First-principles data

Compound & Symmetry & Case & Functional & Remark & Result & lab value \\
\hline
CaMg$_{9}$Fe$_{2}$ & P6/mmm, hexagonal & - & DFT-r2SCAN & doubtful: it includes the strain energy of another functional's geometry & energy of formation 0.16 eV/atom & - \\
KCuS$_{2}$ & Cmcm, orthorhombic & - & DFT-PBEsol & - & bulk modulus 20 GPa & - \\
ordered Cs$_{0.25}$K$_{0.75}$I$_{0.5}$Br$_{0.5}$ & I4/mmm, tetragonal & - & MS2 & doubtful & hole mass (harmonic mean over directions) 1.193 m_e & - \\
CuAu-ordered Ga$_{0.5}$Al$_{0.5}$As & P-4m2, tetragonal & $\mathrm{Se_{As}}$ defect, 1 in 16 & DFT (LDA) & doubtful: it includes the strain energy of another functional's geometry & substitution energy 0.45 eV & - \\
selenium & Pm-3m, cubic & - & RPBE & - & density of states within about 0.4 eV of the Fermi level 0.512 states/eV per atom & - \\
GeSi5N8 & I-4 & neutral Si vacancy (site 2 of 2), 28-atom cell & DFT-HSE06 & - & calculated widest gap near the Fermi level 2.301 eV; calculated gap between filled and empty levels 1.405 eV; net spin moment of the cell 4 μB; largest spin moment on one atom 0.518 μB & - \\
(0001)-oriented phenacite-type germanium nitride surface & - & 7.7 Å film & DFT (LDA) & - & ionization energy 6.07 eV & - \\
(0001)-oriented lutetium sulfide surface & R-3c, rhombohedral & 6.0 Å film & PET-OMat-S (machine-learned potential) & - & surface energy 0.88 J/m2 & - \\
CsRbCd8As6 & P2/m & - & r²SCAN+D3(BJ) & - & calculated band gap 0.00 eV & - \\
InGaAlN3 & Cm & - & DFT-PBE & - & mean electron mass 0.17 m_e & - \\
Pt4TeSSe6 & Pm & - & PET-MAD-S 1.6 (machine-learned potential) & doubtful: it includes the strain energy of another functional's geometry & energy of formation -0.42 eV/atom & - \\
ordered PtGe$_{0.5}$Si$_{0.5}$ & Pmn2$_{1}$, orthorhombic & - & WC & - & density of states within about 0.2 eV of the Fermi level 0.227 states/eV per atom & - \\
VOBr & Pmmn & sheet, 1 layer & PBE+D3(BJ) & - & energy of formation -1.66 eV/atom & - \\
rhombohedral antimony & - & $\mathrm{N_{i}}^{0}$ defect, 32-atom cell & DFT-PBEsol & - & density of states within about 0.4 eV of the Fermi level 0.331 states/eV per atom & - \\
ordered ZnS$_{0.5}$Te$_{0.5}$ & R3m, rhombohedral & - & DFT-PBE & - & calculated band gap 0.32 eV & ZnS0.5Te0.5 (alloy): band gap 2.36 eV \\
(100)-oriented gallium phosphate surface & I-4, tetragonal & 4.9 Å film & WC & doubtful: it includes the strain energy of another functional's geometry & surface energy 0.90 J/m2 & - \\